{"formula": "Bi", "sg": "P63/mmc", "case": "(10-10) surface, 9.3 Å film", "xc": "r²SCAN", "surface energy [J/m2]": 0.21, "measured": "Bi (phase not stated): mean surface energy 0.55 J/m² (523 K)"}
{"formula": "clinopyroxene CaZnGe₂O₆ (001)", "case": "7.9 Å slab", "xc": "PBEsol", "surface energy [J/m2]": 0.80}
{"formula": "tetragonal V₅Ir₄Pt (110)", "sg": "P4/mmm", "case": "7.7 Å slab", "xc": "r²SCAN", "surface energy [J/m2]": 3.17}
{"formula": "tetragonal IrCoGa₂ (110)", "sg": "P4/mmm", "case": "6.3 Å slab", "xc": "LDA", "remark": "doubtful: it includes the strain energy of another functional's geometry", "surface energy [J/m2]": 2.13}
{"formula": "CaNiGa2", "sg": "Cmcm", "case": "(001) surface, 13.8 Å film", "xc": "MACE-MPA-0 (machine-learned potential)", "surface energy [J/m2]": 1.10}
{"formula": "rhombohedral ordered In₀.₂₅Al₀.₇₅Sb (112̄0)", "sg": "R3m", "case": "8.8 Å slab", "xc": "PBEsol", "surface energy [J/m2]": 0.55}
{"formula": "BeZn4S3Te2", "sg": "R3m", "case": "(11-20) surface, 5.9 Å film", "xc": "r²SCAN+rVV10+SOC", "remark": "doubtful: it includes the strain energy of another functional's geometry", "surface energy [J/m2]": 0.39}
{"formula": "In2GaPSb2", "sg": "P3m1", "case": "(11-20) surface, 8.7 Å film", "xc": "r²SCAN+rVV10", "remark": "doubtful: it includes the strain energy of another functional's geometry", "surface energy [J/m2]": 0.59}
{"formula": "monoclinic LaCN₂F (110)", "sg": "P2₁/m", "case": "12.6 Å slab", "xc": "r²SCAN", "surface energy [J/m2]": 0.57}
{"formula": "hexagonal NbMoSi (101̄0)", "sg": "P6̄2m", "case": "6.0 Å slab", "xc": "PBEsol", "surface energy [J/m2]": 2.97}
{"formula": "cubic KVCl₆ (110)", "sg": "F4̄3m", "case": "10.2 Å slab", "xc": "HSE06", "surface energy [J/m2]": 0.02}
{"formula": "orthorhombic ordered Ba₀.₅Ca₀.₅O (010)", "sg": "Pnma", "case": "7.3 Å slab", "xc": "r²SCAN", "surface energy [J/m2]": 0.94}
{"formula": "Rh2NiSn", "sg": "Fm-3m", "case": "(110) surface, 6.5 Å film", "xc": "r²SCAN", "remark": "doubtful: it includes the strain energy of another functional's geometry", "surface energy [J/m2]": 1.48}
{"formula": "monoclinic Y₂AuP₂O (110)", "sg": "C2/m", "case": "7.7 Å slab", "xc": "SG4", "remark": "doubtful: it includes the strain energy of another functional's geometry", "surface energy [J/m2]": 1.20}
{"formula": "RhAs", "sg": "Pnma", "case": "(100) surface, 11.2 Å film", "xc": "TM", "remark": "doubtful: it includes the strain energy of another functional's geometry", "surface energy [J/m2]": 1.92}
{"formula": "orthorhombic ZrAsS (100)", "sg": "Immm", "case": "7.2 Å slab", "xc": "PET-MAD-S 1.6 (machine-learned potential)", "surface energy [J/m2]": 1.32}
{"formula": "rhombohedral MgHfN₂ (101̄0)", "sg": "R3̄m", "case": "3.7 Å slab", "xc": "r²SCAN", "remark": "doubtful: it includes the strain energy of another functional's geometry", "surface energy [J/m2]": 2.24}
{"formula": "rhombohedral ordered Mg₀.₂₅Cd₀.₇₅S₀.₅Se₀.₅ (112̄0)", "sg": "R3m", "case": "6.3 Å slab", "xc": "PBEsol", "surface energy [J/m2]": 0.44}
{"formula": "orthorhombic HfPtGe (001)", "sg": "Pnma", "case": "11.5 Å slab", "xc": "PET-OMAD-S (machine-learned potential)", "surface energy [J/m2]": 2.06}
{"formula": "tetragonal MoAlSb (100)", "sg": "I4mm", "case": "8.6 Å slab", "xc": "PBEsol", "surface energy [J/m2]": 2.14}
{"formula": "hexagonal Pd₃Ni (0001)", "sg": "P6₃/mmc", "case": "8.8 Å slab", "xc": "PBEsol", "surface energy [J/m2]": 1.69}
{"formula": "cubic TaRuCoZn (110)", "sg": "F4̄3m", "case": "16.9 Å slab", "xc": "LDA", "remark": "doubtful: it includes the strain energy of another functional's geometry", "surface energy [J/m2]": 2.79}
{"formula": "tetragonal BaMgAu (101)", "sg": "P4/nmm", "case": "15.9 Å slab", "xc": "r²SCAN+SOC", "surface energy [J/m2]": 0.69}
{"formula": "Mg4RhAu2Ag", "sg": "R-3m", "case": "(11-20) surface, 9.1 Å film", "xc": "PET-MAD-S 1.6 (machine-learned potential)", "surface energy [J/m2]": 1.10}